DFT results

Task: estimate the r²SCAN result for LaCu3Ga2 [P6_3/mmc, #194].
Answer: computed energy band gap 0.00 eV

Task: estimate the HSE06 result for Cu2Cl3 [Cc].
Answer: computed energy band gap 0.47 eV

Task: estimate the r²SCAN+U+rVV10 result for KSrCu2Cl6 [P-1, #2].
Answer: computed energy band gap 0.00 eV

Task: estimate the r²SCAN result for Ag7Ga [Fm-3m, #225].
Answer: computed energy band gap 0.00 eV

Q: What does r²SCAN give for PtIn6Ga2O8 [Fm-3m, #225]?
A: The computed energy band gap is 0.99 eV.

Task: estimate the HSE06 result for Li3CaP2 [Immm].
Answer: computed energy band gap 1.53 eV

Task: estimate the HSE06 result for La3Ga3Al2SnO14 [P321, #150].
Answer: computed energy band gap 5.54 eV

Q: What does HSE06 give for MgFe2O(PO4)2 [Pnma, #62]?
A: The computed energy band gap is 3.29 eV.

Q: What does r²SCAN give for MnV4Se8 [F-43m, #216]?
A: The computed energy band gap is 0.38 eV.

Task: estimate the r²SCAN+rVV10 result for CsKGeTeS2 [C2/m].
Answer: computed energy band gap 1.78 eV

Q: What does HSE06 give for Li3ScRh2O6 [C2/m, #12]?
A: The computed energy band gap is 3.43 eV.

Task: estimate the HSE06 result for GdTiSbO6 [P312, #149].
Answer: computed energy band gap 4.62 eV

Task: estimate the HSE06 result for Cs2KMo3F12 [R-3m].
Answer: computed energy band gap 3.30 eV

Task: estimate the HSE06 result for Nb2Ir2InSb [I-42d].
Answer: computed energy band gap 0.97 eV

Task: estimate the HSE06 result for C10H8Cl2HgN2S2 [C2/c, #15].
Answer: computed energy band gap 4.41 eV

Task: estimate the HSE06 result for Ac5Sn2O12 [C2/m, #12].
Answer: computed energy band gap 0.00 eV